Calculated properties

Hg2AsI [R3m], (11-20) surface, 6.8 Å film by PBEsol -> conduction band minimum below the vacuum level 3.91 eV